First-principles data

Mg4CuZn, (100) film, about 13 Å thick; DFT (PBEsol); D(E) averaged from about 0.2 eV below to about 0.2 eV above EF: 0.428 states/eV per atom
TaCoAl2(1 1 0) (space group P4/mmm, No. 123), 10.0 Å film; r2SCAN meta-GGA; D(E) averaged from about 0.2 eV below to about 0.2 eV above EF: 0.446 states/eV per atom; DOS spin polarization near EF: -4.40 %; largest local spin magnetic moment μ_spin: 1.292 Bohr magnetons